{"compound": "Fe(1 1 0)", "space_group": "Fm3̄m", "system": "7.2 Å film", "method": "DFT-PBEsol", "remark": "doubtful", "surface energy per unit area [J/m^2]": 3.58, "observed": "Fe (phase not stated): mean surface energy 1.95 J/m² (crystal-vapour)"}
{"compound": "MnP-type NiSi(1 0 0)", "space_group": "Pnma", "system": "10.2 Å film", "method": "MACE-MPA-0 (machine-learned potential)", "surface energy per unit area [J/m^2]": 2.04}
{"compound": "PtPb₄(1 0 0)", "space_group": "P4/nbm", "system": "13.4 Å film", "method": "DFT-PBEsol", "surface energy per unit area [J/m^2]": 0.67}
{"compound": "AlSb(1 1 0)", "space_group": "F4̄3m", "system": "15.2 Å film", "method": "PET-OMat-S (machine-learned potential)", "surface energy per unit area [J/m^2]": 0.55}
{"compound": "NiAs-type ZrTe(112̄0)", "system": "7.5 Å film", "method": "DFT-PBE", "surface energy per unit area [J/m^2]": 0.80}
{"compound": "C54 TiGe2", "space_group": "Fddd", "system": "(010) surface, 10.7 Å film", "method": "rSCAN", "remark": "doubtful: it includes the strain energy of another functional's geometry", "surface energy per unit area [J/m^2]": 1.33}
{"compound": "CoNi", "space_group": "R-3m", "system": "(10-10) surface, 5.6 Å film", "method": "EAM (force field)", "surface energy per unit area [J/m^2]": 2.13}
{"compound": "CuSe₂(1 1 0)", "space_group": "Pnnm", "system": "7.9 Å film", "method": "PBE+D3(BJ)", "remark": "doubtful: it includes the strain energy of another functional's geometry", "surface energy per unit area [J/m^2]": 0.82}
{"compound": "CoPtGeSi(0 1 0)", "space_group": "Pmc2₁", "system": "6.0 Å film", "method": "DFT-PBEsol", "surface energy per unit area [J/m^2]": 2.03}
{"compound": "W₂AlN(101̄0)", "space_group": "P6₃/mmc", "system": "12.3 Å film", "method": "DFT-PBEsol", "remark": "doubtful: it includes the strain energy of another functional's geometry", "surface energy per unit area [J/m^2]": 2.63}
{"compound": "GaAlPSb(112̄0)", "space_group": "R3m", "system": "8.2 Å film", "method": "PET-OMat-S (machine-learned potential)", "surface energy per unit area [J/m^2]": 0.46}
{"compound": "ordered TiSi₀.₅Ge₀.₅(1 0 0)", "space_group": "C2/m", "system": "4.3 Å film", "method": "DFT-PBEsol", "surface energy per unit area [J/m^2]": 1.13}
{"compound": "ordered InP₀.₆Sb₀.₄(1 0 0)", "space_group": "Imm2", "system": "4.3 Å film", "method": "DFT-PBEsol", "surface energy per unit area [J/m^2]": 0.45}
{"compound": "zinc-blende AlP(1 1 0)", "system": "17.5 Å film", "method": "DFT-PBE", "surface energy per unit area [J/m^2]": 0.90}
{"compound": "BiCuSeO(1 0 0)", "space_group": "P4/nmm", "system": "7.7 Å film", "method": "WC", "remark": "doubtful: it includes the strain energy of another functional's geometry", "surface energy per unit area [J/m^2]": 0.52}
{"compound": "RbFe2Bi2", "space_group": "I4/mmm", "system": "(101) surface, 3.5 Å film", "method": "MACE-MPA-0 (machine-learned potential)", "surface energy per unit area [J/m^2]": 0.54}
{"compound": "YPb3", "space_group": "Pm-3m", "system": "(111) surface, 17.0 Å film", "method": "DFT (r2SCAN)", "surface energy per unit area [J/m^2]": 0.44}
{"compound": "PbSnS2", "space_group": "Amm2", "system": "(010) surface, 6.1 Å film", "method": "DFT (r2SCAN)", "surface energy per unit area [J/m^2]": 0.45}
{"compound": "rock-salt AgCl", "space_group": "Fm-3m", "system": "(110) surface, 9.6 Å film", "method": "rSCAN", "remark": "doubtful: it includes the strain energy of another functional's geometry", "surface energy per unit area [J/m^2]": 0.40}
{"compound": "TiTaAlC(101̄0)", "space_group": "P3̄m1", "system": "10.7 Å film", "method": "DFT-PBE", "surface energy per unit area [J/m^2]": 2.81}
{"compound": "Fe₂Ni₃(0 0 1)", "space_group": "Immm", "system": "12.7 Å film", "method": "DFT-PBE", "surface energy per unit area [J/m^2]": 2.33}
{"compound": "WSiC₂(112̄0)", "space_group": "P3m1", "system": "4.6 Å film", "method": "DFT-PBE", "remark": "doubtful: it includes the strain energy of another functional's geometry", "surface energy per unit area [J/m^2]": 2.00}
{"compound": "ordered ZnSe₀.₅Te₀.₅(112̄0)", "space_group": "P3m1", "system": "6.2 Å film", "method": "DFT-PBE", "remark": "doubtful: it includes the strain energy of another functional's geometry", "surface energy per unit area [J/m^2]": 0.21}
{"compound": "BeZnSTe(0 1 0)", "space_group": "Cm", "system": "5.8 Å film", "method": "DFT-PBEsol", "surface energy per unit area [J/m^2]": 0.40}